First-principles data

Compound; System; Method; Remark; Result
wurtzite-type ZnS with magnesium substituted on 41.7% of the cation sites; zero pressure, one Zn28Mg20S48 SQS; LDA; not checked against measurements; "lattice constant a 3.835 Å; lattice constant c 6.252 Å"
2×1-reconstructed Si(100) slab with both atoms of every dimer singly Cl-terminated; "C atom (in CH3; bonded to 3 H, and to Si of the surface) of reacted AlHMe2 (split into CH4AlCl (with Cl from the slab, on Cl) and CH3 (on Si)), adsorbed at a surface density of 0.85 × 10¹⁴ per cm²"; r²SCAN on r²SCAN+rVV10 geometries; other products may be lower; "Bader charge of C (ground state) -0.71 e; Bader charge of C (with the core hole, counting its charge) -1.45 e; adsorbate's gain of Bader electrons with the core hole (which overstates the charge transfer) 0.34"
InN (10-10) surface, otherwise clean; "reaction CH3* → CH2* + H* (decomposition of an adsorbed fragment; the group's H moves to a surface N atom that is three or more bonds from its site, and its C atom bonds to a surface In atom that is two bonds from its site) at two bonded surface atoms (In-CH3 and N-H), A = 1.61 nm² per surface cell"; rev-vdW-DF2//r²SCAN+rVV10; "r2SCAN+rVV10 missed its lab check on barriers; its electronic state is in doubt; the path was followed in a higher electronic state"; "activation barrier 1.18 eV; reverse barrier 1.03 eV"
reactant adduct in the vapor-phase ligand-exchange step ReF6 + TiCl4 → ReClF5 + TiCl3F; doublet spin state; PBE0-D3(BJ)//ωB97X-D3(BJ); "not checked against measurements; strong spin-orbit coupling is left out"; enthalpy at 298 K relative to the separated reactants -7.1 kJ/mol
a-Ga-Zn-O (cation ratio Ga:Zn = 2:1); O atom (neighbours Ga at 1.81 Å (which has 4 O), Zn at 1.93 Å (4 O), Zn at 1.95 Å (4 O)), pristine, quenched model 7; LAK ΔSCF on r²SCAN geometries; "not checked against measurements; a learned potential made the glass"; core-level O 1s binding-energy shift (relative to its element's mean in the defect-free film) -0.96 eV
the reaction Sc(N(CH3)2)2* → Sc(N(CH3)2)* + N(CH3)2* on Sc/Si-terminated ScSi(010) (axes c < a < b); -; harmonic transition-state theory on RPBE//rev-vdW-DF2; the saddle has no imaginary mode on a rigid slab; "log10 of the forward rate constant in s⁻¹ (200 °C) 1.5; log10 of the forward rate constant in s⁻¹ (300 °C) 3.6; log10 of the forward rate constant in s⁻¹ (400 °C) 5.1; log10 of the backward rate constant in s⁻¹ (300 °C, per site at unit coverages) 9.1"
a-In-Zn-O (cation ratio In:Zn = 1:1); "In atom (neighbours O at 2.10, 2.11, 2.12, 2.15 and 2.17 Å; nearest metal Zn at 3.09 Å; 2.48 Å from the defect) at an O vacancy (charge +2; the missing O was bonded to 3 In and 1 Zn; nearest metals In at 2.0 Å, Zn at 2.2 Å, In at 2.4 Å, In at 2.5 Å and In at 3.5 Å)"; LAK on r²SCAN geometries; "such values missed their lab check, which had only other elements; a learned potential made the glass"; "quadrupole coupling C_Q of ¹¹⁵In 170 MHz; field-gradient asymmetry η 0.65"
bare W(110); ordered monolayer of the amine C6H7N (R-NH2 → RNH2*, R = phenyl); optB88-vdW on rev-vdW-DF2 geometries; "not checked against measurements; a small difference, which magnifies errors; at one density or more, a ring has leant over, and binds through its carbons"; reaction energy per added molecule (on going from 3.54 to 4.04 per nm², negative if favourable) -0.2 eV
CH3OH* dissociation to CH3O* + H* on PF3/Mo(110) with 3.6 PF3 species/nm²; in-plane cell area 1.12 nm²; optB88-vdW//rev-vdW-DF2; "the same calculation in rev-vdW-DF2 missed its lab check on clean surfaces' barriers; any barrier to entering the layer is left out"; energy of the transition state relative to the gas-phase reactant -0.80 eV
N on O's site near the interface of amorphous HfO2 on amorphous InGaZn4O7; 1.9 Å into the amorphous InGaZn4O7 from interface 2, at a site bonded to 1 Ga + 1 In + 2 Zn; r2SCAN; "one site in one model; shallow levels aren't counted; a nearby site is lower; a lower state of another sort isn't counted; includes a wider rearrangement of the stack; a more oxidized form may be more stable"; "stable charge with the Fermi level at the VBM of amorphous InGaZn4O7 5 e; stable charge with the Fermi level at the CBM of amorphous InGaZn4O7 -1 e"
tausonite (strontium titanium trioxide); Sc_{Ti} defect; DD-RSH-CAM; "less sure for a partly filled d or f shell; set by a bond between the host's own atoms, which hardly bind the guest; this method missed its lab check"; "transition level above valence band (+1/-1) 0.98 eV; transition level below conduction band (+1/-1) 3.29 eV"
glassy SnO2; reaction Sn-O + CH3OH → Sn-OCH3 + H-O of one molecule with one Sn-O bond, at one 2.09 Å bond selected for low product energy, attacked Sn coordinated by 6 O, leaving O by 3 Sn, Sn–O–Sn angles of 106° and 124° to the breaking bond; r²SCAN+rVV10; "this method missed its lab check on reaction energies; a learned potential made the glass; other bonds change too; the search is unsure in glasses with a metal"; reaction energy (from the free gas and the empty glass, negative if favourable) 0.19 eV
amorphous HfO2 on monolayer WS2; "Hf atom (bonded to 6 O at 1.93 to 2.41 Å; 2.5 Å from the defect's centre; 6.1 Å into the amorphous HfO2 from the interface) at an O vacancy (charge +2; 4.2 Å into the amorphous HfO2 from the interface) in a stack"; HSE06 on HSE06+D3(BJ) geometries; one small model of the interface; intrinsic-atomic-orbital (IAO) charge of Hf (ground state) 1.54 e
InAs (indium monoarsenide); Pb_{In} defect, q = +1, no scattering by free electrons or holes; HSE06 (partly with r²SCAN force constants) + T-matrix and Boltzmann transport; "the same calculation in r2SCAN missed its lab check on dopants that give free carriers; the defect's scattering is probably a little low"; "threshold defect concentration (lowering the lattice thermal conductivity at 300 K by 10%) 1.7e+19 cm⁻³; threshold defect concentration (lowering the lattice thermal conductivity at 300 K by 50%) 3.3e+20 cm⁻³"
the reactant complex of the gas-phase oxidative addition RhCp(CO) + HBr → RhHCpBr(CO); singlet; r²SCAN-D4//ωB97X-D3(BJ); not checked against measurements; enthalpy at 298 K relative to the separated reactants -81.7 kJ/mol
gaseous Ga(NHMe); name: (methylamido)gallium; binary-encounter-Bethe (BEB) theory on G0W0 levels//ωB97X-D3(BJ); this method missed its lab check; peak total electron-impact ionization cross section 9.37 Å²
GaN (gallium mononitride); Ca_{Ga} defect, charge +1, spin 1, about Cs symmetry, nucleus: Ca with 4 N at 2.19 to 2.26 Å, part of the defect, 2.26 Å from the atom with the most spin; r²SCAN on HSE06 geometries; the isotropic part lacks core polarization; "isotropic ⁴³Ca hyperfine coupling a -1.01 MHz; axial ⁴³Ca hyperfine coupling b (A∥ = a + 2b) 2.52 MHz"
Ru(0001), with a quarter layer of O in hcp hollows (2×2); "band of the antisymmetric deformation of CH3 bonded to Ru (mixed with the antisymmetric deformation of CH3 bonded to In; 2 modes per cell) at the reacting site after the step InMe3 → InMe2* + Me*, in-plane cell area of 1.0 nm²"; rev-vdW-DF2; "such values missed their lab check in r2SCAN+rVV10; the product may have lower forms"; harmonic wavenumber (intensity-weighted mean) 1381 cm-1
amorphous Ga-Zn oxide (Ga:Zn = 5:1); "H atom (of a hydroxyl; nearest O at 1.007 and 1.55 Å; its O has Ga at 1.91 Å (which has 5 O), Ga at 1.95 Å (3 O)) at interstitial H (charge -1; as a hydroxyl; nearest metals Ga at 2.4 Å, Ga at 2.5 Å, Ga at 2.6 Å, Ga at 2.6 Å and Ga at 2.9 Å)"; LAK on r²SCAN geometries; "such values missed their lab check, which had only other elements; a learned potential made the glass; metals trap two of the electrons; includes a lasting rearrangement of the glass"; "quadrupole coupling C_Q of ²H 0.170 MHz; field-gradient asymmetry η 0.20"
a-In-Zn-O (cation ratio In:Zn = 2:1); O atom (neighbours Zn at 1.94 Å (which has 4 O), In at 2.15 Å (6 O), In at 2.19 Å (6 O), In at 2.42 Å (6 O)), melt-quench model no. 1, without defects, 1 eV smearing, energy calibration from the experimental ZnO peak position; LAK with a full core hole on r²SCAN geometries; "not checked against measurements; a learned potential made the glass"; "peak cross-section of the O K-edge absorption (1st of 3 peaks) 1.16 Mb; peak cross-section of the O K-edge absorption (2nd of 3 peaks) 0.84 Mb; peak cross-section of the O K-edge absorption (3rd of 3 peaks) 0.34 Mb"
gas-phase conversion of PtH(CH3)(CO)2 to PtH2(CO)2 via protonolysis by H2 with release of CH4; -; ωB97X-D3(BJ); -; "Pt-H distance (new bond in the first product) 1.60 Å; Pt-H Mayer bond order (new bond in the first product) 0.85; Hirshfeld charge on the Pt in the first product 0.11 e; H-C distance (new bond in the second product) 1.10 Å; H-C Mayer bond order (new bond in the second product) 1.00"
AlAs (aluminium arsenide); B_{As} defect, neutral charge state, spin magnetic moment 2 μB; r2SCAN; rough, as its electronic state depends on the k-points; displacement of B from the lattice site 0.08 Å
reaction Ir(EtCp)(cod)* → Ir(EtCp)* + cod* on Ir(100); cod: 1,5-cyclooctadiene; harmonic transition-state theory on RPBE//rev-vdW-DF2; only an estimate, as no saddle converged; "log10 of the backward rate constant in s⁻¹ (300 °C, per site at unit coverages) -38.7; log10 of the reaction probability per collision from the gas (300 °C) -33.9"
ferroelectric orthorhombic hafnium(IV) oxide; (Y_{Hf}–H_{i}) defect complex, charge -1, spin 1/2, about C1 symmetry, nucleus: Hf with 7 O at 2.01 to 2.27 Å and 1 H at 2.18 Å, 2.18 Å from the atom with the most spin; r²SCAN on HSE06 geometries; "this charge is never the stable one; the electron may be partly the host's own"; net spin on the atom (in its Voronoi cell) 0.062 electrons